DFT results

r2SCAN gives an In atom (neighbours O at 2.06, 2.10, 2.13, 2.18 and 2.21 Å; nearest metal Zn at 3.09 Å; 2.35 Å from the defect) at an O vacancy (charge +1; the missing O was bonded to 2 In, 1 Ga and 1 Zn; nearest metals Zn at 2.2 Å, In at 2.3 Å, In at 2.3 Å, Ga at 2.5 Å and Zn at 3.3 Å) in amorphous InGaZnO4 (remark: not checked against measurements; a learned potential made the glass; the structure isn't a minimum in HSE06; it may ionize in a larger cell; this method's Ga and In couplings were 30 to 70% too small in two measured radicals; the isotropic part lacks core polarization; this form is never the stable one in HSE06) an isotropic ¹¹⁵In HFCC of 140 MHz, a principal ¹¹⁵In hyperfine coupling constant of least magnitude of 139 MHz, a ¹¹⁵In HFCC (intermediate-magnitude principal component) of 139 MHz and a ¹¹⁵In hyperfine coupling tensor principal component (largest in magnitude) of 142 MHz.